DFT results

[HSE06+SOC] Mg2SrBaF8 (space group I-4), holes (remark: The holes are so heavy that they may hop rather than move in bands, which the calculation assumes): Seebeck coefficient α for a doping density of 1e+18/cm³ at 600 K = 849 uV/K, Seebeck coefficient α for a doping density of 1e+19/cm³ at 600 K = 651 uV/K, Seebeck coefficient α for a doping density of 1e+20/cm³ at 600 K = 453 uV/K, Seebeck coefficient α for a doping density of 1e+21/cm³ at 600 K = 257 uV/K
[r2SCAN+U] Ni4Mo4O19 (space group P1): volume per atom = 15.1 Å^3/atom
[r²SCAN] Ga2SrB2O7 (space group Cmcm): B–O nearest-neighbor distance = 1.35 Å, Ga–O nearest-neighbor distance = 1.84 Å, Sr–O nearest-neighbor distance = 2.59 Å
[r2SCAN+rVV10] VBi4Te7 (space group P-3m1), T = 300 K: median vg of heat-carrying phonons along the direction of lowest κ = 0.85 km/s, median lifetime of heat-carrying phonons along the direction of lowest thermal conductivity = 79 ps
[r²SCAN] ScK3Sb2O6 (space group P-3m1), T = 300 K: a-axis lattice thermal conductivity = 3.9 W m-1 K-1, κ_lat (b axis) = 3.9 W m-1 K-1, κ_lat (c axis) = 1.5 W m-1 K-1
[HSE06+SOC] CdZnTe2 (space group P3m1): thermopower S (undoped, a direction, 900 K) = -469 uV/K, thermoelectric power of the undoped crystal parallel to the c axis at 900 K = -634 uV/K
[r2SCAN+rVV10] AgYSrTe2S (space group Cmcm): root-mean-square displacement of yttrium atoms along a at 298 K = 0.086 Å, r.m.s. amplitude of vibration of yttrium parallel to the b axis at 298 K = 0.099 Å, rms displacement of Y along c at 298 K = 0.098 Å, root-mean-square displacement of tellurium atoms along a at 298 K = 0.098 Å, r.m.s. amplitude of vibration of tellurium parallel to the b axis at 298 K = 0.092 Å, rms displacement of Te along c at 298 K = 0.097 Å
[r2SCAN+U] MnCrF4 (space group P21/c), at 300 K: median phonon mean free path for heat conduction = 9.3 nm, median vg of heat-carrying phonons = 2.5 km/s, median lifetime of heat-carrying phonons = 3.2 ps